Calculated properties

compound & space group & case & method & remark & γ_surf [J/m²] & experiment \\
\hline
ordered Hf0.5Zr0.5O2 & Pmmn, no. 59 & (100) face, 3.6 Å thick & DFT (PBE) & - & 0.8 & - \\
Ni3In2Bi2 & C2/m & (010) surface, 10.4 Å film & r2SCAN meta-GGA & - & 0.9 & - \\
K2NiF4-type Ba2RuO4 & I4/mmm & (001) surface, 13.3 Å film & DFT-LDA & doubtful: it includes the strain energy of another functional's geometry & 0.6 & - \\
VSiC2 & P3m1, no. 156 & (11-20) face, 6.2 Å thick & MACE-MPA-0 (machine-learned potential) & - & 2.1 & - \\
TaMoN2 & P-3m1, no. 164 & (10-10) face, 10.0 Å thick & DFT-LDA & doubtful: it includes the strain energy of another functional's geometry & 2.4 & - \\
WMo2 & I4/mmm, no. 139 & (110) face, 6.6 Å thick & EAM (force field) & - & 2.3 & - \\
Cs2O & R-3m, no. 166 & (11-20) face, 4.3 Å thick & AM05 & - & 0.1 & - \\
BaSrCl4 & P4/mmm & (101) surface, 16.3 Å film & DFT (PBE) & doubtful: it includes the strain energy of another functional's geometry & 0.1 & - \\
AgCuAl2 & P-6m2, no. 187 & (11-20) face, 8.5 Å thick & DFT (PBE) & doubtful: it includes the strain energy of another functional's geometry & 0.9 & - \\
corundum-type Ti2O3 & R-3c, no. 167 & (10-11) face, 6.3 Å thick & BLYP & doubtful: it includes the strain energy of another functional's geometry & 1.5 & - \\
β-Sn3N4 & P6_3/m, no. 176 & (0001) face, 8.7 Å thick & PBE+D3(BJ) & doubtful: it includes the strain energy of another functional's geometry & 1.7 & - \\
α-cristobalite SiO2 & - & (001) face, 6.8 Å thick & DFT (PBE) & doubtful: it includes the strain energy of another functional's geometry & 2.0 & SiO2 (amorphous): mean surface energy 0.259 J/m² (296 K, surface enthalpy, dried precipitated silica gel, heat of solution calorimetry) \\
hcp Ni & - & (10-10) face, 12.9 Å thick & EAM (force field) & - & 1.7 & Ni (Fm-3m): mean surface energy 2.28 J/m² (crystal-vapor) \\
Li3PS2Se2 & P-421m & (100) surface, 6.2 Å film & DFT (PBE) & - & 0.2 & - \\
SnSi2O6 & C2/c, no. 15 & (001) face, 5.1 Å thick & rigid-ion Morse (force field) & - & 2.1 & - \\
rock-salt NaCl & Fm-3m & (110) surface, 5.9 Å film & WC & doubtful: it includes the strain energy of another functional's geometry & 0.4 & NaCl (Fm-3m): surface energy 0.3 J/m² (in air, splitting) \\